Computed values

At the r²SCAN+rVV10 level, the band of the Ge-Si stretch of SiH3 bonded to Ge (one mode per cell) at the reacting site after the step SiH4(g) → SiH3* + H* (at the two atoms of one dimer (bare Ge and bare Ge)) on otherwise H-covered Si(001)-2×1 (2.4 nm² cell) (remark: the product may have lower forms) shows a harmonic vibrational frequency of 353 cm⁻¹ and a harmonic freq. (deuterated, H → D) of 339 cm⁻¹. According to ωB97X-D3(BJ), gaseous W(N2) (name: (dinitrogen)tungsten) (remark: a ground state's spin is unsure) has a harmonic vibrational wavenumber (mode 1 of 4, in increasing order) of 311 cm⁻¹, a harmonic vibrational wavenumber (mode 2 of 4, in increasing order) of 313 cm⁻¹, a harmonic vibrational wavenumber (mode 3 of 4, in increasing order) of 357 cm⁻¹ and a harmonic vibrational wavenumber (mode 4 of 4, in increasing order) of 2143 cm⁻¹. According to ωB97X-D3(BJ), gaseous IrBr(CO)⁺ (doublet, cation of: bromo(carbonyl)iridium) has a harmonic vibrational wavenumber (mode 1 of 6, in increasing order) of 95 cm⁻¹, a harmonic vibrational wavenumber (mode 2 of 6, in increasing order) of 323 cm⁻¹, a harmonic vibrational wavenumber (mode 3 of 6, in increasing order) of 431 cm⁻¹, a harmonic vibrational wavenumber (mode 4 of 6, in increasing order) of 472 cm⁻¹, a harmonic vibrational wavenumber (mode 5 of 6, in increasing order) of 538 cm⁻¹ and a harmonic vibrational wavenumber (mode 6 of 6, in increasing order) of 2267 cm⁻¹. According to r²SCAN+rVV10, the band of the Si-O stretch of OH bonded to Si (mixed with the bend of OH bonded to Si; motion of the slab's own bonds; 3 modes per cell) at the reacting site before the step O-H* + Mo(NtBu)2(NMe2)2 → O-Mo(NtBu)2(NMe2)* + HNMe2 on α-cristobalite SiO2(101) with 4.9 single silanols per nm² (1.6 nm² cell) (remark: such values missed their lab check in r2SCAN+rVV10) has an intensity-weighted mean harmonic frequency of 913 cm⁻¹. At the r²SCAN level, the vacancy-nitrogen pair (VIn–NO) in bixbyite In2O3 (charge +2, C1 symmetry, further mode above the host's phonon bands: the 4th highest of 4, largest on an O with 4 In as neighbours) (remark: the defect has a further local mode, which wasn't calculated) shows a harmonic frequency of 643 cm⁻¹. At the rev-vdW-DF2 level, the band of the symmetric Hf-Cl stretch of Cl bonded to Hf (mixed with the motion of the slab's own bonds; one mode per cell) at the reacting site after the step O-H* + HfCl4 → O-HfCl3* + HCl on hydroxylated MgO(111), with 13.1 bridging OH per nm² (lateral cell size 0.9 nm²) (remark: such values missed their lab check in r2SCAN+rVV10; the product may have lower forms; less sure, as it couples to atoms that were held) shows a harmonic vibrational frequency of 311 cm⁻¹. At the HSE06 at r²SCAN's lattice level, the indium-carbon pair (InHf–CO) in baddeleyite-type HfO2 (charge +3, at a 3-fold site of O, C1 symmetry, local vibrational mode: the 2nd highest of 3) (remark: its lab check passed, but had no case like this; the structure may be metastable in r2SCAN) shows a harmonic frequency of 1010 cm⁻¹. According to GGA-PBEsol, the band of the symmetric N-H stretch of weakly hydrogen-bonded NH2 bonded to Si (4 modes per cell) at the reacting site before the step N-MoF5* + N2H4 → N-MoF4(NHNH2)* + HF (earlier: MoF6 binds at N-H and loses F as HF; one surface proton had also moved) on β-Si3N4(0001) with 6.0 NH2 and 6.0 NH per nm² (1.5 nm² cell) (remark: such values missed their lab check in r2SCAN+rVV10) has an intensity-weighted mean harmonic frequency of 3408 cm⁻¹. At the PBEsol at r²SCAN's lattice level, the hydrogen-manganese pair (H_i–Mn_Ga) in GaN (charge 0, C3v symmetry, local vibrational mode: the 2nd highest of 3, a bend or wag of H across its bond to N, 2-fold degenerate) (remark: may lie within the host's longitudinal optical band) shows a harmonic frequency of 755 cm⁻¹. At the RPBE at r²SCAN's lattice level, C on Si's site next to interstitial H in 4H-SiC [P63mc] (4H polytype, charge -1, Cs symmetry, local vibrational mode: the 2nd highest of 3, a bend or wag of H across its bond to C) shows a harmonic frequency of 1321 cm⁻¹. According to GGA-PBEsol, the band of the Ge-H stretch of GeH bonded to three Ge (mixed with the Si-H stretch of SiH bonded to Ge; one mode per cell) at the reacting site after the step SiH3* → SiH* + H2(g) (at two bonded surface atoms (Ge-SiH3 and Ge-H)) on Ge(110) slab with H atoms on the remaining surface sites (lateral cell size 1.4 nm²) (remark: the product may have lower forms) has a harmonic vibrational frequency of 2009 cm⁻¹. According to ωB97X-D3(BJ), gaseous CrI3 (name: chromium triiodide) has a harmonic vibrational wavenumber (mode 2 of 6, in increasing order) of 46 cm⁻¹, a harmonic vibrational wavenumber (mode 3 of 6, in increasing order) of 46 cm⁻¹, a harmonic vibrational wavenumber (mode 4 of 6, in increasing order) of 165 cm⁻¹, a harmonic vibrational wavenumber (mode 5 of 6, in increasing order) of 352 cm⁻¹ and a harmonic vibrational wavenumber (mode 6 of 6, in increasing order) of 352 cm⁻¹. According to HSE06 at r²SCAN's lattice, Al on Ga's site next to Si on Ga's site in InGaZnO4 [P2/m] (Ga and Zn ordered in rows, charge +1, C1 but nearly Cs symmetry, local vibrational mode: the 2nd highest of 6) (remark: its lab check passed, but had no case like this) has a harmonic frequency of 858 cm⁻¹. According to GGA-PBEsol, an oxygen-on-selenium substitution (OSe) in 2H-WSe2 (2H polytype, at the measured lattice, charge 0, C3v symmetry, local vibrational mode: the highest of 3) has a harmonic frequency of 512 cm⁻¹. According to RPBE at r²SCAN's lattice, the vacancy-fluorine pair (VHf–FO) in zircon-type HfSiO4 (charge -3, Cs symmetry, local vibrational mode: the only one, mainly a stretch of Si-F, in a phonon gap) (remark: its lab check passed, but had no case like this) has a harmonic frequency of 812 cm⁻¹. At the ωB97X-D3(BJ) level, gaseous ZnHF⁺ (doublet, cation of: fluorohydridozinc) shows a harmonic vibrational wavenumber (mode 1 of 4, in increasing order) of 100 cm⁻¹, a harmonic vibrational wavenumber (mode 2 of 4, in increasing order) of 118 cm⁻¹, a harmonic vibrational wavenumber (mode 3 of 4, in increasing order) of 718 cm⁻¹ and a harmonic vibrational wavenumber (mode 4 of 4, in increasing order) of 823 cm⁻¹.